Calculated properties

Q: What does SevenNet-0 (machine-learned potential) give for Ag substituting for Au in Nb6RuAu (Pm-3) (1 in 4)?
A: The substitution energy is 1.5 eV.

Q: What does DFT (PBEsol) give for Mg substituting for In (site 1 of 3) in ordered In1.5Ga1.5BAs4 (Pm, No. 6) (on 1 of 6 sublattice sites) (remark: doubtful)?
A: The substitution energy is -0.4 eV.

Q: What does DFT (PBEsol) give for Nb substituting for Ti in Sr3Ti2RuO9 (Cmmm, No. 65) (on 1 of 4 sublattice sites) (remark: doubtful)?
A: The substitution energy is 0.6 eV.

Task: estimate the optB88-vdW result for Sb substituting for Hg (next to 4 Te) in CdHg2STe2 (Imm2, No. 44) (on 1 of 10 sublattice sites) (remark: doubtful: it includes the strain energy of another functional's geometry).
Answer: substitution energy 1.4 eV

Q: What does hybrid DFT (HSE06) give for Ti substituting for Zr (7-fold site) in Zr5Ge4 (P63/mcm, No. 193) (on 1 of 20 sublattice sites) (remark: doubtful: it includes the strain energy of another functional's geometry)?
A: The substitution energy is 0.7 eV.

Q: What does DFT (r2SCAN) give for vanadium substituting for Ta (site 1 of 3) in Ta6MoC7 (C2/m, No. 12) (on 1 of 18 sublattice sites)?
A: The substitution energy is 0.4 eV.

Task: estimate the DFT (LDA) result for Cl substituting for O (next to 1 Hf and 1 Zr) in Ba3Hf2ZrO9 (P-3m1) (1 in 18) (remark: doubtful: it includes the strain energy of another functional's geometry).
Answer: substitution energy 4.4 eV

Task: estimate the r2SCAN+D3(BJ) result for Ti substituting for Hf (12-fold site) in Hf6GeAs2 (P31m, No. 157) (on 1 of 18 sublattice sites).
Answer: substitution energy -0.3 eV

Q: What does DFT (r2SCAN) give for Ge substituting for Zn in Cu2ZnSnS4 (I-4) (1 in 4)?
A: The substitution energy is 2.6 eV.

Task: estimate the DFT (PBEsol) result for Ca substituting for Sr in SrAgP (P63/mmc) (1 in 18).
Answer: substitution energy 0.1 eV

Task: estimate the DFT (PBEsol) result for Sc substituting for Ti in TiS2 (I41/amd) (1 in 8).
Answer: substitution energy -0.2 eV

Q: What does DFT (r2SCAN) give for Nb substituting for Mo (8-fold site) in V4Mo3Co (P4/mmm, No. 123) (on 1 of 12 sublattice sites)?
A: The substitution energy is 0.4 eV.

Task: estimate the DFT (r2SCAN) result for In substituting for Sn in ZrRu2Sn (Fm-3m, No. 225) (on 1 of 8 sublattice sites).
Answer: substitution energy 0.4 eV

Task: estimate the hybrid DFT (HSE06) result for Pb substituting for Ir in Nb3Ir (Pm-3n) (1 in 8) (remark: doubtful: it includes the strain energy of another functional's geometry).
Answer: substitution energy 3.2 eV

Q: What does SOGGA give for Tl substituting for Hg in Hg3AsS4Br (P63mc, No. 186) (on 1 of 12 sublattice sites) (remark: doubtful: it includes the strain energy of another functional's geometry)?
A: The substitution energy is 0.5 eV.

Q: What does hybrid DFT (HSE06) give for Ni substituting for Cu in LaCuO2 (P63/mmc, No. 194) (on 1 of 8 sublattice sites) (remark: doubtful: it includes the strain energy of another functional's geometry)?
A: The substitution energy is 0.3 eV.